DFT results

| Formula | Symmetry | Case | Method | Result |
|---|---|---|---|---|
| rhombohedral NaIrS2 | R-3m, rhombohedral | - | LDA | theoretical maximum gap around the Fermi energy 0.853 eV; theoretical electronic gap between occupied and empty levels 0.853 eV |
| VNbO4 | C2/m | (001) surface, 12.5 Å film | AM05 | near-Fermi-level density of states (DOS, window half-width ≈ 0.2 eV) 0.571 states/eV per atom; spin polarization P close to the Fermi level 99.68 %; highest spin magnetic moment among all atomic sites 1.775 Bohr magnetons |